t-HfO2 (101) slab in vacuum (P42/nmc, 6 cation layers), Lu one cation layer below the outermost, 2 Lu-for-Hf substitution and 1 missing O per 45 Å² cell, nothing adsorbed, axes of the 3.6 × 3.6 × 5.2 Å cell; one-shot HSE06 on r²SCAN+rVV10 orbitals and geometries (remark: not checked against measurements; the doped film is only metastable); solution energy (taking up bixbyite Lu2O3 and giving off monoclinic HfO2) -0.656 eV per Lu